Computed values

Within transition-state theory on optB88-vdW//r2SCAN+rVV10, HfCl4 adsorbed on a full inhibitor layer of 1-octanethiol (bound by OctSH → C8H17S* + ½ H2; 6.1 per nm²), less one molecule per cell, on bare W(110) (1.48 nm² cell, gas at 10 Pa) (remark: not checked against measurements; with estimated vibrations) is found to have a log10 θ_mol,eq (fractional, non-reactive) at 250 °C of -9.4.
Within transition-state theory on r2SCAN+rVV10, bis(ethylcyclopentadienyl)ruthenium adsorbed on a full inhibitor layer of (dimethylamino)trimethylsilane (bound by SiMe3(NMe2) → SiC5H14N* + ½ H2; 2.0 per nm²) on bare Cu(100) surface (1.01 nm² slab cell, gas phase at 10 Pa) (remark: not checked against measurements; crowded by its periodic images; with estimated vibrations) is found to have a log10 θ_mol,eq (fractional, non-reactive) at 250 °C of -7.4.